First-principles data

defect chalcopyrite CdAl₂Te₄
functional: HSE06
HSE06 hole complexity factor: 0.8
HSE06 hole effective mass along the lightest direction: 0.65 m0
largest principal hole effective mass (HSE06): 0.77 m0
minimum same-k energy spacing between the topmost valence band and the next near the valence band maximum in HSE06: 0.06 eV
assured N_v*K* for holes (HSE06): 0.8
assured DOS mass m_d* for holes from HSE06: 0.58 m0

K₃DySc₂O₆ (C2/m)
functional: HSE06
formation energy per atom: -2.84 eV per atom

C15 ZrW₂, (111) facet
functional: r2SCAN
workfunction: 3.00 eV

Au₃Zn (Cmce), (310) facet
functional: r2SCAN
surface energy σ: 0.97 J/m2